Simulation summary

formula, symmetry, case, theory, remark, result
(110)-oriented NiCuZnAl surface, P4mm, 4.1 Å thick film, DFT (LDA), doubtful: it includes the strain energy of another functional's geometry, surface energy 1.7 J/m²
Ta₃V₂CN₄, P6̄m2, "Zr-on-Ta substitution (site 1 of 2), on 1 of 12 sublattice sites", DFT (PBEsol), -, density of states within about 0.4 eV of the Fermi level 0.449 states/eV per atom